DFT results

A sheet of 2H-tantalum disulfide [#194] (2-layer-thick film) was studied in PBE+D3(BJ), where its near-Fermi-level density of states (DOS, window half-width ≈ 0.2 eV) equals 0.739 states/eV per atom. The In_Ti defect (site 2 of 3) in TiSiC2 [#156] (substituted fraction x = 1/9) was studied in DFT (PBEsol), where its calculated maximum gap around the Fermi energy equals 1.054 eV and its calculated energy separation between the highest filled and lowest empty states equals 0.000 eV. Within LAK, the Pb_Ta defect (3-fold site) in ordered Ta0.5Nb0.5C [#174] (16.7% Pb substitution) is found to have a near-Fermi-level density of states (DOS, window half-width ≈ 0.4 eV) of 0.335 states/eV per atom. A sheet of MoSSe [#164] (3-layer-thick film) was studied in DFT-LDA (remark: doubtful), where its VBM depth below vacuum equals 5.54 eV. Within PET-MAD-S 1.6+D3(BJ) (machine-learned potential), GaSc2InN4 [#1] (remark: doubtful: it relaxed to a cell whose proportions differ from the given one's by over 8%) is found to have a formation energy from the elements of -1.17 eV atom⁻¹. The neutral V_Mg defect in chalcopyrite magnesium silicon nitride [#122] (periodic cell with 32 atoms) was studied in DFT (PBEsol), where its mean radial shift ⟨Δr⟩ of the defect's first neighbours (negative if inward) equals 0.164 Å and its largest host-atom relaxation distance equals 0.164 Å. Within DFT (PBEsol), the (010) surface of MgIn2Sb [Cm] (4.1 Å film) is found to have a surface energy per unit area of 0.51 J/m^2. Within PET-OMat-S+D3(BJ) (machine-learned potential), the neutral Sc_Mg defect in MgScGaO4 [#160] (28 atoms per supercell, pure elements as reference) is found to have a formation enthalpy of -0.98 eV. PbSn2SSe2 [#164] was studied in PBE+SOC (remark: doubtful: it includes the strain energy of another functional's geometry), where its formation energy from the elements equals -0.44 eV atom⁻¹. The neutral As_Nb defect (next to 2 As and 4 P) in ordered NbAs0.5P0.5 [#44] (periodic cell with 36 atoms) was studied in r2SCAN meta-GGA, where its mean radial shift ⟨Δr⟩ of the defect's first neighbours (negative if inward) equals 0.056 Å and its largest host-atom relaxation distance equals 0.110 Å. The W_Mo defect in Mo (molybdenum) (6.25% W substitution) was studied in r2SCAN meta-GGA, where its near-Fermi-level density of states (DOS, window half-width ≈ 0.4 eV) equals 0.614 states/eV per atom. Within DFT (PBE), a (100) slab of matlockite-type BaFCl [#129] (d_slab = 11.1 Å) is found to have a VBM depth below vacuum of 6.11 eV. Measurements on SiC (phase not stated) find an ionisation energy of 6.46 eV (p-type; sum of electron affinity and band gap). A sheet of SiC (silicon carbide) [#187] (2-layer-thick film) was studied in rev-vdW-DF2 (remark: doubtful), where its VBM depth below vacuum equals 4.93 eV. Within optB86b-vdW, a sheet of 2H-WTe2 [P63/mmc] (3 layers) is found to have a CBM depth below vacuum of 3.87 eV. A neutral Te-on-Se antisite in a sheet of WSeTe (36-atom cell) was studied in HSE06 hybrid DFT, where its calculated maximum gap around the Fermi energy equals 1.873 eV and its calculated energy separation between the highest filled and lowest empty states equals 1.873 eV. The C_N defect (next to 3 Ge) in ordered Ge1.5Si1.5N4 [#146] (substituted fraction x = 1/16) was studied in DFT (PBEsol), where its M_tot per cell equals 0.999 μB and its maximum atom-resolved spin moment equals 0.365 μB.